Task: estimate the r2SCAN result for Ga replacing As (4-fold site) in NiCoLaAs2 (Cmme) (on 1 of 12 sublattice sites).
Answer: substitutional energy 0.9 eV

Q: What does PBEsol give for Ga substituting for Tl in AuTlS2 (P4/mbm) (1 in 8)?
A: The substitutional energy is 0.7 eV.

Q: What does AM05 give for Rh replacing Cd in tetragonal CdCu2GeSe4 (on 1 of 5 sublattice sites) (remark: doubtful: it includes the strain energy of another functional's geometry)?
A: The substitutional energy is 1.7 eV.

Task: estimate the PBEsol result for Mn substituting for Pd (site 2 of 4) in Pd9Ni2Te (P4/mmm) (1 in 18).
Answer: substitutional energy -0.7 eV

Q: What does r2SCAN give for Cd substituting for Ga in La2Ag3GaAl4 (P-4m2) (1 in 4)?
A: The substitutional energy is 0.6 eV.

Q: What does PBEsol give for C replacing P in Bi2Ba5P (P-1) (on 1 of 4 sublattice sites)?
A: The substitutional energy is 4.3 eV.

Q: What does r2SCAN+D3(BJ) give for Hg substituting for Ga (site 1 of 3) in InGa3Te3Se (P3m1) (1 in 12) (remark: doubtful)?
A: The substitutional energy is 1.1 eV.

Q: What does r2SCAN give for Pd replacing Ge in thortveitite-type In2Ge2O7 (C2/m) (on 1 of 6 sublattice sites)?
A: The substitutional energy is 6.5 eV.

Q: What does r2SCAN give for Ru replacing Si in TaSi2 (P3212) (on 1 of 18 sublattice sites)?
A: The substitutional energy is 1.6 eV.

Task: estimate the LDA result for Pt substituting for Ge in stannite Cu2ZnGeS4 (I-42m) (1 in 4) (remark: doubtful: it includes the strain energy of another functional's geometry).
Answer: substitutional energy 1.7 eV

Q: What does r2SCAN give for Zn replacing Cu (site 3 of 3) in Cu2C3S3 (P-1) (on 1 of 8 sublattice sites)?
A: The substitutional energy is -0.5 eV.

Task: estimate the HSE06 result for Pd replacing Ir (site 1 of 2) in IrBa (P63/mmc) (on 1 of 16 sublattice sites) (remark: doubtful: the cells may differ in a second way, such as a distortion that only some of them made, so their differences needn't come from the stated change).
Answer: substitutional energy -1.3 eV

Q: What does MACE-MPA-0 (machine-learned potential) give for Co replacing Cu (site 2 of 2) in In2Cu2NiPdZr2 (P-4m2) (on 1 of 8 sublattice sites)?
A: The substitutional energy is 0.2 eV.

Task: estimate the r2SCAN result for Sb replacing Ge (site 4 of 4) in Fe2Y3Ge7 (P2/m) (on 1 of 14 sublattice sites).
Answer: substitutional energy 0.4 eV

Task: estimate the PBEsol result for Mg replacing Fe (site 2 of 4) in Fe13Ge3 (Pm-3m) (on 1 of 26 sublattice sites).
Answer: substitutional energy 0.8 eV

Task: estimate the SCAN result for Ga substituting for In (next to 1 As and 3 Sb) in In3AlAs2Sb2 (R3m) (1 in 12) (remark: doubtful: it includes the strain energy of another functional's geometry).
Answer: substitutional energy -0.1 eV

Task: estimate the PBEsol result for Sn replacing Bi in Zr2BiNaO6 (R3) (on 1 of 4 sublattice sites).
Answer: substitutional energy 0.5 eV

Q: What does HSE06 give for C replacing N in RhTi2N (R-3m) (on 1 of 7 sublattice sites)?
A: The substitutional energy is 1.5 eV.

Q: What does r2SCAN give for Ga substituting for Co in Co2HfSi2 (I4/mmm) (1 in 10)?
A: The substitutional energy is 1.9 eV.

Q: What does r2SCAN+SOC give for B substituting for C in LaCo3CuC (P6/mmm) (1 in 6)?
A: The substitutional energy is -0.3 eV.

Task: estimate the BLYP result for La substituting for Sc in ScNbC2 (P63/mmc) (1 in 8) (remark: doubtful: it includes the strain energy of another functional's geometry).
Answer: substitutional energy 3.9 eV

Task: estimate the LDA result for Zr replacing Au in AuPd2 (I4/mmm) (on 1 of 9 sublattice sites) (remark: doubtful: it includes the strain energy of another functional's geometry).
Answer: substitutional energy -3.8 eV

Task: estimate the r2SCAN+D3(BJ) result for Zr substituting for Bi (site 3 of 3) in Bi3InTe6 (Cm) (1 in 9) (remark: doubtful: it includes the strain energy of another functional's geometry).
Answer: substitutional energy -1.4 eV

Task: estimate the r2SCAN result for As replacing Si in ThCr2Si2-type Co2NpSi2 (on 1 of 10 sublattice sites) (remark: not the ground state; doubtful: it includes the strain energy of another functional's geometry).
Answer: substitutional energy -0.4 eV